Within PET-OMat-S (machine-learned potential), Pd5Pt5Ba2 [#65] (remark: without LO-TO splitting) is found to have a highest optical phonon frequency at Γ of 225 1/cm.
A freestanding sheet of Bi2S3 (+6% uniaxial strain along a shortest lattice vector) was studied in PBE+D3, where its electron affinity χ equals 5.69 eV.